formula	space group	case	functional	remark	result	observed
tantalum vanadium carbide (TaVC)	P3m1	-	MACE-MPA-0 (machine-learned potential)	-	volume 12.6 Å³/atom	-
Pt2Ni2SiGe3	Pm	+1.5% biaxial strain in the (010) plane	SevenNet-0 (machine-learned potential)	-	energy relative to the unstrained cell 1.307 meV/atom; mean in-plane stress, positive in tension 0.956 GPa	-
WSSe	P-3m1	+1% biaxial strain in the (0001) plane	GFN1-xTB (tight binding)	doubtful	mean electron effective mass 1.04 m_e	-
Cr2OSeBr2	Pmm2	-	DFT (PBE)	doubtful: it includes the strain energy of another functional's geometry	formation energy -0.92 eV/atom	-
wurtzite Si0.5Ge0.5	-	at 2 GPa	DFT (r2SCAN)	-	theoretical band gap 0.63 eV	Si0.5Ge0.5 (alloy, amorphous): optical gap 1.45 eV (film, hydrogenated a-Si,Ge:H, about 50 at.% Ge, glow discharge, Tauc plot)
vacancy-ordered double perovskite Cs2WCl6	Fm-3m	-	LAK	-	density of states within about 0.2 eV of the Fermi level 1.349 states/eV per atom	-
cobalt selenide (CoSe)	P6_3/mmc	-	DFT (PBEsol)	-	density of states within about 0.2 eV of the Fermi level 0.922 states/eV per atom; mean Fermi velocity 3.237 10⁵ m/s	-
ordered Mg0.5Zn0.5O	C2	-0.75% uniaxial strain along [010]	MACE-MPA-0 (machine-learned potential)	-	energy relative to the unstrained cell 0.133 meV/atom; uniaxial stress, positive in tension -0.453 GPa	-